Task: estimate the HSE result for the (110) surface of Mo2WTa3 [#123] (4.5 Å slab) (remark: doubtful: it includes the strain energy of another functional's geometry).
Answer: surface energy 3.12 J/m²

Q: What does SG4 give for the (001) surface of NiNbAs [#62] (14.4 Å slab) (remark: doubtful: it includes the strain energy of another functional's geometry)?
A: The surface energy is 2.14 J/m².

Q: What does GGA-PBEsol give for the (100) surface of Rh2FeGe [#139] (4.0 Å slab)?
A: The surface energy is 2.08 J/m².

Q: What does r²SCAN give for the (110) surface of Mo2GeSi3 [#99] (4.6 Å slab)?
A: The surface energy is 2.08 J/m².

Q: What does PET-OMat-S (machine-learned potential) give for the (110) surface of Co3ZrHf2 [#123] (4.4 Å slab)?
A: The surface energy is 1.44 J/m².

Task: estimate the HSE result for the (11-20) surface of Al3Rh [#194] (6.4 Å slab) (remark: doubtful: it includes the strain energy of another functional's geometry).
Answer: surface energy 1.40 J/m²

Q: What does r2SCAN+rVV10 give for the (110) surface of CuMo [#123] (7.2 Å slab) (remark: doubtful: it includes the strain energy of another functional's geometry)?
A: The surface energy is 2.59 J/m².

Task: estimate the HSE result for the (010) surface of RhIrW [#11] (6.5 Å slab) (remark: doubtful: it includes the strain energy of another functional's geometry).
Answer: surface energy 2.91 J/m²

Task: estimate the MACE-MPA-0 (machine-learned potential) result for the (100) surface of Pd8Cr [#139] (8.2 Å slab) (remark: not the ground state).
Answer: surface energy 1.65 J/m²

Q: What does HSE give for the (001) surface of wolframite-type NbGaO4 (12.4 Å slab)?
A: The surface energy is 1.30 J/m².

Task: estimate the PET-OMAD-S (machine-learned potential) result for the (100) surface of Sn2Pb3SeTe4 [#139] (8.9 Å slab).
Answer: surface energy 0.29 J/m²

Task: estimate the GGA-PBEsol result for the (110) surface of TiNbMo2 [Fm-3m] (4.5 Å film).
Answer: surface energy 2.63 J/m²

Q: What does GGA-PBEsol give for the (110) surface of Ta2Ti [#139] (13.9 Å slab)?
A: The surface energy is 2.32 J/m².

Q: What does HISS give for the (101) surface of CrAl4 [I4/m] (12.1 Å film) (remark: doubtful: it includes the strain energy of another functional's geometry)?
A: The surface energy is 0.15 J/m².

Task: estimate the HSE result for the (11-20) surface of CdGaAsS [R3m] (8.1 Å film).
Answer: surface energy 0.49 J/m²

Task: estimate the r²SCAN result for the (10-10) surface of Na2ThF6 [P321] (15.6 Å film).
Answer: surface energy 0.33 J/m²

Task: estimate the GGA-PBEsol result for the (10-10) surface of ZnK4Sb2 [#166] (6.9 Å slab).
Answer: surface energy 0.41 J/m²

Task: estimate the HISS result for the (11-20) surface of V3Cr4 [R3m] (4.0 Å film) (remark: doubtful: it includes the strain energy of another functional's geometry).
Answer: surface energy 3.45 J/m²

Task: estimate the TM result for the (010) surface of WAlO4 [P21/c] (4.5 Å film) (remark: doubtful: it includes the strain energy of another functional's geometry).
Answer: surface energy 1.16 J/m²

Q: What does r2SCAN+rVV10 give for the (001) surface of Ni6Cu5Al [Immm] (5.3 Å film)?
A: The surface energy is 2.50 J/m².

Task: estimate the r2SCAN+SOC result for the (101) surface of TaMgN2 [#141] (3.8 Å slab).
Answer: surface energy 2.54 J/m²

Q: What does PET-OMat-S (machine-learned potential) give for the (001) surface of Rh5NbZr6 [#71] (6.9 Å slab)?
A: The surface energy is 1.42 J/m².

Q: What does HSE give for the (11-20) surface of HfSrP2 [#160] (11.5 Å slab) (remark: doubtful: it includes the strain energy of another functional's geometry)?
A: The surface energy is 0.95 J/m².

Task: estimate the PET-OMat-S (machine-learned potential) result for the (100) surface of WCo2Ni [I4/mmm] (9.0 Å film).
Answer: surface energy 2.95 J/m²

Task: estimate the SevenNet-l3i5 (machine-learned potential) result for the (010) surface of Fe3Cr5 [#65] (7.9 Å slab).
Answer: surface energy 3.24 J/m²

Q: What does HISS+SOC give for the (010) surface of Ga4P3Sb [#8] (5.9 Å slab) (remark: doubtful: it includes the strain energy of another functional's geometry)?
A: The surface energy is 0.83 J/m².

Task: estimate the LDA result for the (010) surface of Bi3AsTe3 [#11] (10.8 Å slab) (remark: doubtful: it includes the strain energy of another functional's geometry).
Answer: surface energy 0.45 J/m²

Task: estimate the HISS result for the (001) surface of Pd2Ti [#139] (8.6 Å slab) (remark: doubtful: it includes the strain energy of another functional's geometry).
Answer: surface energy 1.83 J/m²

Task: estimate the HSEsol result for the (110) surface of AuCsC2 [#123] (10.0 Å slab) (remark: doubtful: it includes the strain energy of another functional's geometry).
Answer: surface energy 0.13 J/m²

Q: What does r²SCAN give for the (010) surface of PdRb2O2 [#71] (6.1 Å slab)?
A: The surface energy is 0.57 J/m².

Task: estimate the GGA-PBEsol result for the (11-20) surface of Al2Sr [#191] (6.9 Å slab) (remark: doubtful: the reference from which the result counts may be unsound).
Answer: surface energy 1.06 J/m²

Task: estimate the HISS result for the (001) surface of BiInAg [#71] (11.7 Å slab) (remark: doubtful: it includes the strain energy of another functional's geometry).
Answer: surface energy 0.61 J/m²